Calculated properties

(100)-oriented gallium surface (Cmce, #64), 4.5 Å thick film
functional: GGA-PBEsol
remark: doubtful
D(E) averaged from about 0.2 eV below to about 0.2 eV above EF: 0.438 states/eV per atom

Ag2CuAl2, (001) film, about 9 Å thick ({110} on the underlying tetragonal axes), with Au for the outermost Ag
functional: r²SCAN
D(E) averaged from about 0.2 eV below to about 0.2 eV above EF: 0.301 states/eV per atom

La3Pb7 intermetallic (Cmmm, #65)
functional: GGA-PBEsol
D(E) averaged from about 0.2 eV below to about 0.2 eV above EF: 0.554 states/eV per atom

Ti2ZnSn intermetallic (Pmmm, #47), (110) surface, 4.7 Å thick film
functional: r²SCAN
D(E) averaged from about 0.2 eV below to about 0.2 eV above EF: 1.141 states/eV per atom

Ru2PtNi2Al5 (P4/mmm), (110) surface, 6.4 Å film
functional: r²SCAN
D(E) averaged from about 0.2 eV below to about 0.2 eV above EF: 0.413 states/eV per atom

Pt3NiAl6 (P3m1), (11-20) surface, 8.3 Å film
functional: r²SCAN
remark: doubtful
D(E) averaged from about 0.2 eV below to about 0.2 eV above EF: 0.380 states/eV per atom

La2AuZn intermetallic (P4/mmm, #123), (110) surface, 10.7 Å thick film
functional: GGA-PBE
D(E) averaged from about 0.2 eV below to about 0.2 eV above EF: 0.997 states/eV per atom

(010)-oriented ordered Zr0.25Ti0.75N surface (C2/m, #12), 4.6 Å thick film
functional: GGA-PBEsol
D(E) averaged from about 0.2 eV below to about 0.2 eV above EF: 0.529 states/eV per atom

1T-TaS2 (P-3m1), sheet, 4 layers
functional: PBE+D3(BJ)
D(E) averaged from about 0.2 eV below to about 0.2 eV above EF: 0.479 states/eV per atom

ordered Hf0.5Zr0.5N (P4/mmm, #123)
functional: GGA-PBE
D(E) averaged from about 0.2 eV below to about 0.2 eV above EF: 0.312 states/eV per atom
avg. Fermi velocity vF: 10.16 10⁵ m/s

NiSi2P3, film, in (010) orientation,, film thickness ~11 Å, plane indexed on the ordered lattice, As replacing the outermost P atoms
functional: GGA-PBEsol
D(E) averaged from about 0.2 eV below to about 0.2 eV above EF: 0.431 states/eV per atom

MgPt2Al intermetallic (P21, #4)
functional: rev-vdW-DF2
D(E) averaged from about 0.2 eV below to about 0.2 eV above EF: 0.404 states/eV per atom

CoAl6 intermetallic (Immm, #71), (010) surface, 9.4 Å thick film
functional: LDA
D(E) averaged from about 0.2 eV below to about 0.2 eV above EF: 0.513 states/eV per atom

(001)-oriented beta-tin surface, 6.3 Å thick film
functional: r²SCAN+rVV10
remark: doubtful
D(E) averaged from about 0.2 eV below to about 0.2 eV above EF: 0.544 states/eV per atom

(311)-oriented gold surface (Fm-3m, #225), 8.6 Å thick film
functional: r²SCAN+D4
D(E) averaged from about 0.2 eV below to about 0.2 eV above EF: 0.302 states/eV per atom

(010)-oriented ordered W0.8Mo0.2 surface (Fmmm, #69), 6.7 Å thick film
functional: GGA-PBE
D(E) averaged from about 0.2 eV below to about 0.2 eV above EF: 0.922 states/eV per atom

(11-20)-oriented WC-type tantalum nitride surface, 7.3 Å thick film
functional: GGA-PBE
D(E) averaged from about 0.2 eV below to about 0.2 eV above EF: 0.519 states/eV per atom

Hf2CN (Pmmn, #59)
functional: PW91
D(E) averaged from about 0.2 eV below to about 0.2 eV above EF: 0.193 states/eV per atom

B2 NiAl (Pm-3m), (110) surface, 14.3 Å film
functional: GGA-PBE
D(E) averaged from about 0.2 eV below to about 0.2 eV above EF: 0.514 states/eV per atom

ScTaFe (Fmmm), (110) surface, 4.5 Å film
functional: GGA-PBE
remark: doubtful
D(E) averaged from about 0.2 eV below to about 0.2 eV above EF: 1.120 states/eV per atom

Zr (Fm-3m), (111) surface, 7.7 Å film
functional: GGA-PBEsol
D(E) averaged from about 0.2 eV below to about 0.2 eV above EF: 1.695 states/eV per atom

PtPdSi (I-4m2)
functional: GGA-PBEsol
D(E) averaged from about 0.2 eV below to about 0.2 eV above EF: 0.439 states/eV per atom
avg. Fermi velocity vF: 6.731 10⁵ m/s

CrB-type yttrium monosilicide (Cmcm, #63)
functional: GGA-PBE
D(E) averaged from about 0.2 eV below to about 0.2 eV above EF: 0.532 states/eV per atom
avg. Fermi velocity vF: 4.339 10⁵ m/s

TiMoN2 (titanium molybdenum nitride), film, in (10-10) orientation,, about 7 Å thick, with carbon in place of the outermost nitrogen
functional: PW91
D(E) averaged from about 0.2 eV below to about 0.2 eV above EF: 0.501 states/eV per atom

frohbergite (iron ditelluride), (010) surface, 18.8 Å thick film
functional: GGA-PBE
remark: doubtful
D(E) averaged from about 0.2 eV below to about 0.2 eV above EF: 0.585 states/eV per atom

(110)-oriented copper surface (Fm-3m, #225), 6.2 Å thick film
functional: GGA-PBEsol
D(E) averaged from about 0.2 eV below to about 0.2 eV above EF: 0.271 states/eV per atom

TiAl2 (I41/amd), (001) surface, 17.9 Å film
functional: revPBE
D(E) averaged from about 0.2 eV below to about 0.2 eV above EF: 0.415 states/eV per atom

FeTi2S4 (iron titanium sulfide) (C2/m, #12), (001) surface, 15.0 Å thick film
functional: LDA
remark: doubtful
D(E) averaged from about 0.2 eV below to about 0.2 eV above EF: 0.482 states/eV per atom

(001)-oriented face-centered cubic palladium surface, 7.8 Å thick film
functional: revPBE
D(E) averaged from about 0.2 eV below to about 0.2 eV above EF: 2.157 states/eV per atom

(100)-oriented orthorhombic nickel germanide surface, 5.4 Å thick film
functional: GGA-PBE
D(E) averaged from about 0.2 eV below to about 0.2 eV above EF: 0.677 states/eV per atom

PtNiSi2 (platinum nickel silicide) (P4mm, #99), (110) surface, 4.6 Å thick film
functional: WC
D(E) averaged from about 0.2 eV below to about 0.2 eV above EF: 0.236 states/eV per atom

TaCu intermetallic (R-3m, #166)
functional: GGA-PBEsol
D(E) averaged from about 0.2 eV below to about 0.2 eV above EF: 0.759 states/eV per atom
avg. Fermi velocity vF: 5.311 10⁵ m/s